Simulation summary

## τ-AlMn, -1% uniaxial strain along [100]
r2SCAN results
magnetic moment per atom: 1.36 Bohr magnetons per atom

## BiInVF<sub>6</sub> (space group #143)
mBJ results
magnetic moment per atom: 0.33 Bohr magnetons per atom

## CuCo3Pt2 (space group P2/m)
AM05 results
magnetic moment per atom: 0.97 Bohr magnetons per atom

## Ga<sub>4</sub>Co<sub>3</sub>Mn (space group #123), +2% uniaxial strain along [001]
HISS results
magnetic moment per atom: 0.96 Bohr magnetons per atom

## FeNdSi<sub>3</sub> (space group #107)
PBEsol results
magnetic moment per atom: 0.61 Bohr magnetons per atom

## Hf2MnRu (space group Fm-3m)
revTPSS results
magnetic moment per atom: 0.09 Bohr magnetons per atom

## anti-ThCr2Si2-type BiEr<sub>2</sub>O<sub>2</sub> (space group #139)
PBEsol results
magnetic moment per atom: 1.13 Bohr magnetons per atom

## Sr2MnO2Cl2 (space group I4/mmm), +1.6% uniaxial strain along [001], other dimensions held
LDA results
magnetic moment per atom: 0.62 Bohr magnetons per atom

## MoNa<sub>2</sub>F<sub>5</sub> (space group #123)
TASK results
remark: not the ground state
magnetic moment per atom: 0.38 Bohr magnetons per atom

## SnMnCu<sub>2</sub>TeSe<sub>3</sub> (space group #8)
LDA results
magnetic moment per atom: 0.60 Bohr magnetons per atom

## NiFe<sub>5</sub> (space group #123), -1.5% uniaxial strain along [001]
LDA results
remark: not the ground state
magnetic moment per atom: 2.15 Bohr magnetons per atom

## GaPtRhMn (space group #216), on the lattice of MnRhPtAl
WC results
magnetic moment per atom: 1.14 Bohr magnetons per atom